Compound  Space group  Theory  Formation energy [eV atom⁻¹]  measured
KB4N4Cl  P3m1  r²SCAN  -1.5  -
Cd2SeBr2  R-3m, rhombohedral  r²SCAN+rVV10  -0.9  -
MnI2  P-3m1  r²SCAN+rVV10  -0.8  formation enthalpy = -243 kJ/mol, or -0.84 eV/atom (298 K)
MnVTe2  P-3m1, trigonal  r²SCAN+rVV10  -0.6  -